{"formula": "H-terminated Si(110) (one H per top-layer Si atom)", "case": "surface Si atom (bonded to 3 Si, and to O and Ru of the adsorbate; 2.0 Å below the adsorbate-free surface's top heavy atom) beside reacted RuO4 (split into HO3Ru (with H from the slab, on Si) and O (on Si)), surface coverage 0.80 nm⁻²", "xc": "PBEsol ΔSCF on r2SCAN+rVV10 geometries", "remark": "its lab check passed, but had no case like this; other products may be lower", "Si 2p3/2 binding energy (referenced to the vacuum level of the adsorbate-free surface, calibrated to one measured line) [eV]": 104.61, "E_B(Si 2p3/2) − E_B(substrate Si 2p3/2) [eV]": 0.58}
{"formula": "clean p(2×2)-reconstructed Si0.5Ge0.5(100) surface with asymmetric dimers", "case": "surface Si atom (bonded to Si and 2 Ge, and to Cl of the adsorbate; 0.7 Å below the adsorbate-free surface's top heavy atom) beside intact adsorbed SiMe3Cl, surface coverage 0.82 nm⁻²", "xc": "r2SCAN ΔSCF on r2SCAN+rVV10 geometries", "remark": "its lab check passed, but had no case like this; one random arrangement of the alloy; at best metastable, as a reacted form is lower", "Si 2p3/2 binding energy (referenced to the vacuum level of the adsorbate-free surface, calibrated to one measured line) [eV]": 104.90, "E_B(Si 2p3/2) − E_B(substrate Si 2p3/2) [eV]": 0.69, "ΔBE_initial(Si 2p3/2) vs. substrate peak [eV]": 0.72, "core-hole screening contribution to the Si 2p3/2 BE shift relative to the substrate signal [eV]": -0.03}
{"formula": "adsorbate-free Cu (111) facet", "case": "Si atom (bonded to 3 F, and to Cu of the surface) of intact adsorbed SiF3, surface coverage 1.14 nm⁻²", "xc": "r2SCAN ΔSCF on r2SCAN+rVV10 geometries", "remark": "its lab check passed, but had no case like this", "Si 2p3/2 binding energy (referenced to the Fermi level, calibrated to one measured line) [eV]": 101.73}
{"formula": "amorphous InGaZnO4 with 6.9 OH groups/nm²", "case": "Si atom (bonded to 2 H and 2 N, and to O of the surface) of intact adsorbed SiH2(NHtBu)2, surface coverage 0.43 nm⁻²", "xc": "r2SCAN ΔSCF on r2SCAN+rVV10 geometries", "remark": "its lab check passed, but had no case like this; one small patch, and a learned potential made the glass; the surface is metastable, as it has a lower form; a bond of the surface opens", "Si 2p3/2 binding energy (referenced to the vacuum level of the adsorbate-free surface, calibrated to one measured line) [eV]": 105.47}